Calculated properties

B2GP-PLYP-D3(BJ)//ωB97X-D3(BJ) gives the gas-phase dissociative ionization e⁻ + ZnMe(OCH2CF3) → Zn(OCH2CF3)⁺ (rearranged) + CH3 + 2 e⁻ (remark: not checked against measurements) a thermochemical threshold energy at 0 K of 11.50 eV.